We ran PBEsol on HSE06 bands with spin–orbit coupling on In2SSe2 in Imm2 and found that its mean mobility of electrons over crystal directions at 300 K is 283.3 cm²/Vs. We ran mBEEF on Cd2Sn2ZnSe5 in R3m (remark: doubtful: it includes the strain energy of another functional's geometry) and found that its E_f is -0.44 eV/atom. We ran PBEsol+DMFT on B2 MnPd in Pm-3m (-2% biaxial strain parallel to (110)) (remark: not the ground state) and found that its largest persistent d-electron local moment in the paramagnet is 3.957 μB and its highest instantaneous on-site magnetic moment of the d electrons is 4.036 μB. We ran r²SCAN+rVV10 on SnWS2Te2 in P-6m2 and found that its average volume per atom is 24.0 Å³ per atom. We ran r²SCAN on Ni3PdO4 in Fmmm and found that its E_f is -0.97 eV/atom. We ran SevenNet-l3i5 (machine-learned potential) on MgZrPd2 in P4/mmm and found that its incompressibility is 97 GPa. When SnSTe in I212121 is calculated with r²SCAN (remark: without LO-TO splitting), the highest-frequency Γ mode without LO–TO splitting is 324 cm^-1. We ran HSE on RbScO2 in I-42d (under an applied pressure of 3 GPa) and found that its theoretical smallest direct gap is 5.335 eV. When V3Ta2NbC6 in P-3m1 is calculated with GGA-PBEsol, the stiffness matrix element C33 is 583.7 GPa, the stiffness matrix element C44 is 257.3 GPa, the Hill-averaged Poisson ratio is 0.216, the aggregate compressional wave velocity V_P is 8.113 km/s, the polycrystalline transverse sound velocity is 4.880 km/s and the Debye characteristic temperature from elastic data is 748.4 K. When Cd6Te3S2Se in Cm is calculated with Stillinger-Weber (force field), the VRH shear modulus G is 26.41 GPa, the Hill-averaged Young's modulus is 67.20 GPa, the highest Γ-point phonon frequency of the simulation cell is 347.4 cm^-1, the enthalpy of mixing ΔH_mix from the P31m end members Cd6S5Se and Cd6Te5Se is 18.89 meV/atom, the Hill-averaged Poisson ratio is 0.272 and the aggregate compressional wave velocity V_P is 3.878 km/s. When Mg2Sc6O in Fm-3m is calculated with HSE, the E_f is -0.67 eV/atom. We ran GGA-PBEsol on HfTi2C3 in P3m1 and found that its average volume per atom is 12.8 Å³ per atom. When Rb2AuCuSe2 in C2/m (ε_[100] = +2%, uniaxial) is calculated with PET-MAD-S 1.6 (machine-learned potential), the average volume per atom is 34.6 Å³ per atom. When HfZrCN in Pmn21 is calculated with r²SCAN+D3(BJ), the density of states N(E) averaged over approximately E_F ± 0.2 eV is 0.210 states/eV per atom. We ran evGW0@PBEsol on CsZnBiF6 in P312 (-1.5% biaxial strain parallel to (10-10)) and found that its theoretical band gap E_g is 7.76 eV. We ran MACE-MPA-0 (machine-learned potential) on tricalcium silicate in P-43m and found that its aggregate compressional wave velocity V_P is 7.152 km/s, its polycrystalline transverse sound velocity is 3.653 km/s and its Debye characteristic temperature from elastic data is 505.6 K.